Computed values

Q: What does r2SCAN+rVV10 give for orthorhombic Bi5 La1 in Cmmm, orthorhombic?
A: The centre of gravity of the occupied Bi 6p states with respect to the Fermi energy is -2.73 eV.

Q: What does r2SCAN+rVV10 give for NpHTeI in R3m?
A: The centre of gravity of the occupied Te 5s states with respect to the Fermi energy is -10.02 eV, the Te 5p electron count per atom (filled states) is 4.1, the centre of gravity of the occupied Te 5p states with respect to the Fermi energy is -1.46 eV, the I 5p electron count per atom (filled states) is 5.0 and the centre of gravity of the occupied I 5p states with respect to the Fermi energy is -2.53 eV.